At the LDA level, hafnium niobium nitride (Hf4NbN5) (space group R-3m) (remark: doubtful: it includes the strain energy of another functional's geometry) shows a formation energy of -2.25 eV per atom.

At the WC level, chalcopyrite AgGaTe2 shows a formation energy of -0.16 eV per atom. In the lab, AgGaTe2 (I-42d) shows a formation enthalpy of -119.6 kJ/mol (298 K, EMF).